Simulation summary

Within GGA-PBE, CaMnBi2(100) [P4/nmm, no. 129] (6.8 Å film) (remark: not the ground state; doubtful: it includes the strain energy of another functional's geometry) is found to have a specific surface energy of 0.69 J/m2.

Li3AgCl3Br(100) [I4mm, no. 107] (12.9 Å film) was studied in MACE-MPA-0+D3(BJ) (machine-learned potential), where its specific surface energy equals 0.33 J/m2.

HfW(100) [Cmmm, no. 65] (11.7 Å film) was studied in MACE-MPA-0 (machine-learned potential), where its specific surface energy equals 2.10 J/m2.

ordered W0.5Mo0.5(001) [Imma, no. 74] (18.0 Å film) was studied in r²SCAN, where its specific surface energy equals 3.26 J/m2.

Within GGA-PBEsol, AgAs2(001) [Pnnm, no. 58] (6.8 Å film) (remark: doubtful: it includes the strain energy of another functional's geometry) is found to have a specific surface energy of 0.76 J/m2.

Within PET-OMAD-S (machine-learned potential), a (110) slab of galena (PbS) (10.4 Å film) is found to have a specific surface energy of 0.55 J/m2.

Ag2CO3(001) [P2_1/m, no. 11] (14.8 Å film) was studied in SevenNet-l3i5+D3(BJ) (machine-learned potential), where its specific surface energy equals 0.58 J/m2.

The (001) surface of Ni3Sn2Sb2 [C2/m] (5.1 Å film) was studied in PET-OMat-S (machine-learned potential), where its specific surface energy equals 0.62 J/m2.

Hf4CN3(010) [C2/m, no. 12] (8.0 Å film) was studied in r²SCAN, where its specific surface energy equals 3.23 J/m2.

Within GGA-PBE, CoFe(11-20) [P-6m2, no. 187] (4.9 Å film) (remark: doubtful) is found to have a specific surface energy of 3.36 J/m2.

Mn2ZnAl(110) [P4/mmm, no. 123] (5.7 Å film) was studied in LDA (remark: doubtful: it includes the strain energy of another functional's geometry), where its specific surface energy equals 2.17 J/m2.

ordered In0.5Ga0.5As0.5Sb0.5(11-20) [R3m, no. 160] (8.8 Å film) was studied in GGA-PBE, where its specific surface energy equals 0.43 J/m2.

The (010) surface of HfTiN2 [Pmmn] (8.8 Å film) was studied in MACE-MPA-0 (machine-learned potential), where its specific surface energy equals 1.30 J/m2.

GaBi(100) [P4/nmm, no. 129] (4.7 Å film) was studied in GGA-PBEsol (remark: doubtful: it includes the strain energy of another functional's geometry), where its specific surface energy equals 0.49 J/m2.

The (110) surface of Ta2O5 [Cmmm] (14.9 Å film) was studied in GGA-PBE, where its specific surface energy equals 0.59 J/m2.

CoCuSn2(10-10) [P-3m1, no. 164] (13.8 Å film) was studied in GGA-PBEsol, where its specific surface energy equals 1.24 J/m2.